Calculated properties

Al6N5P (Cm), V_Al^0 defect (site 2 of 6), 36-atom supercell by SCAN -> calculated largest Eg near the Fermi energy 1.026 eV, calculated energy gap between occupied and unoccupied states 0.780 eV
ferroelectric LiNbO3 (R3c) by HSE06@PBE -> calculated largest Eg near the Fermi energy 5.524 eV, calculated energy gap between occupied and unoccupied states 5.524 eV [experiment: band gap = 4.0 eV (approximate value)]
chalcopyrite ZnGeAs2, V_Ge^0 defect, 32-atom supercell by r²SCAN -> calculated largest Eg near the Fermi energy 0.420 eV, calculated energy gap between occupied and unoccupied states 0.000 eV [experiment: undoped ZnGeAs2 (I-42d): band gap = 1.15 eV]
gamma-Ge3N4 (Fd-3m), In substituting for Ge (4-fold site), 1 in 12 by GGA-PBEsol (remark: doubtful: the moment doesn't fit the electron count, so bands are partly filled on this k-mesh) -> calculated largest Eg near the Fermi energy 1.690 eV, calculated energy gap between occupied and unoccupied states 0.000 eV